Simulation summary

compound & space group & system & theory & remark & result \\
\hline
wurtzite CdSe & P63mc & Ca on Cd's site & r²SCAN+rVV10 & - & Bader charge on Ca for defect charge state q = 0 1.49 e \\
hexagonal lanthanum oxide & - & $\mathrm{Ca_{La}}$ & DFT (r2SCAN) & this charge state isn't settled & Bader charge on Ca for defect charge state q = +2 1.58 e \\
Aurivillius-phase strontium bismuth tantalate & Cmc2$_{1}$, no. 36 & $\mathrm{Ca_{Bi}}$ & DFT (r2SCAN) & - & Bader charge on Ca for defect charge state q = +1 1.66 e; Bader charge on Ca for defect charge state q = -1 1.64 e \\
CaF$_{2}$(111) surface & - & top Ca atom (originally bonded to 7 F) carrying 1 H (the surface has 1 F fewer), in-plane supercell area: 1.52 nm2 & r²SCAN+rVV10 & - & Bader net atomic charge (NAC) of Ca 1.68 e; outward relaxation of the Ca atom 0.00 angstrom; minimum bond length of the Ca atom to the surface 2.33 angstrom; number of surface atoms still bonded to the Ca atom 6 \\